At the PBEsol level, BaBiO2Br (#107) (+1% uniaxial strain along [110]) shows a mean transverse strain of -0.235 %.
According to PBE, 2H-SiC (#186) (-1% uniaxial strain along [1-100]) has a mean transverse strain of 0.140 %.
According to r2SCAN, ZrTi2Nb2N5 (R3m) (-3.6% uniaxial strain along [0001]) has a mean transverse strain of 1.340 %.
According to PBEsol, Ti4CrAlN2 (#187) (+0.5% uniaxial strain along [0001]) has a mean transverse strain of -0.082 %.
According to PBE, HfCoNiSi2 (I-4m2) (-3% uniaxial strain along [001]) has a mean transverse strain of 1.177 %.
At the PBE level, CrFeO3 (R-3) (+1.2% uniaxial strain along [0001]) shows a mean transverse strain of -0.326 %.
According to PBEsol, LaFeSi (#129) (+1% uniaxial strain along [110]) has a mean transverse strain of -0.273 %.
According to PBE, beta-NaS (+0.5% uniaxial strain along [0001]) has a mean transverse strain of -0.065 %.
According to PBE, Ga2Al5P2As5 (#160) (-3% uniaxial strain along [1-100]) has a mean transverse strain of 0.743 %.
At the PBEsol level, ordered Ga0.5Al0.5N (#156) (+3% uniaxial strain along [0001]) shows a mean transverse strain of -0.522 %.
According to PBE, TaSiC2 (#186) (+4.5% uniaxial strain along [1-100]) has a mean transverse strain of -0.934 %.
According to PBE+D3(BJ), Mo2S3Te (P3m1) (+1.5% uniaxial strain along [0001]) has a mean transverse strain of -0.064 %.
According to PBE, EuGa3Al (#107) (+0.8% uniaxial strain along [001]) has a mean transverse strain of -0.254 %.
At the PBEsol level, rutile SnO2 (#136) (-1% uniaxial strain along [001]) shows a mean transverse strain of 0.367 %.
At the LDA level, AlBAs2 (#160) (+3% uniaxial strain along [0001]) shows a mean transverse strain of -0.567 %.
At the r2SCAN level, HfNb2Mo3N6 (#156) (-3% uniaxial strain along [1-100]) shows a mean transverse strain of 0.779 %.
According to PBE, Pd5NiTe6 (#164) (-0.75% uniaxial strain along [0001]) has a mean transverse strain of 0.241 %.
According to r2SCAN, hexagonal Pd2Si (-2.4% uniaxial strain along [1-100]) has a mean transverse strain of 1.150 %.
According to PBEsol, Mo3TlTe3 (#176) (-0.8% uniaxial strain along [0001]) has a mean transverse strain of 0.297 %.
At the r2SCAN level, ordered Sc0.5Al0.5N (#166) (+2% uniaxial strain along [11-20]) shows a mean transverse strain of -0.401 %.
At the LDA level, CuNbO3 (#167) (-3.6% uniaxial strain along [1-100]) shows a mean transverse strain of 1.519 %.
According to r2SCAN, Li2MnN2 (#164) (-1.5% uniaxial strain along [1-100]) has a mean transverse strain of 0.413 %.
According to r2SCAN+D3(BJ), MoSeS (#164) (-0.5% uniaxial strain along [11-20]) has a mean transverse strain of 0.093 %.
At the PBE level, tetragonal MoSi2 (-2.4% uniaxial strain along [001]) shows a mean transverse strain of 0.437 %.